Calculated properties

| compound | symmetry | method | bulk modulus B0 [GPa] |
|---|---|---|---|
| cubic BiP3Sc4 | Pm-3m, #221 | SOGGA11 | 85 |
| Cd4MnSe4Te | I-4 | PBEsol | 50 |